When monoclinic InAgBaTe3 in P21/m is calculated with r²SCAN+rVV10, the electrons per atom (filled shells, Ag 4d) is 9.9, the band centre from the valence band top (filled shells, Ag 4d) is -4.01 eV, the electrons per atom (filled shells, Ba 5p) is 6.0, the band centre from the valence band top (filled shells, Ba 5p) is -13.47 eV, the electrons per atom (filled shells, In 5s) is 1.1 and the band centre from the valence band top (filled shells, In 5s) is -6.20 eV.

When orthorhombic W2O11P2 in Pnnm is calculated with r²SCAN, the field gradient Vzz (W) is 15.8 ×10²¹ V/m², the field gradient's asymmetry (W) is 0.93, the field gradient Vzz (P) is -1.95 ×10²¹ V/m² and the field gradient's asymmetry (P) is 0.46.

We ran r²SCAN+rVV10 on tetragonal Eu4AsSe3 in I4/mmm and found that its interband ε2 (3 eV) is 4.0 and its interband ε2 (5 eV) is 6.0.

We ran r²SCAN on Sc3Ru2Si3 in Cmcm and found that its unscreened plasma energy of free electrons is 2.26 eV, its least unscreened plasma energy over polarisations is 1.61 eV, its lowest plasmon is 18.49 eV, its sunlight absorbed by an opaque piece is 50 %, its daylight through a 10 nm film is 29 % and its width of hyperbolic range is 0.00 eV.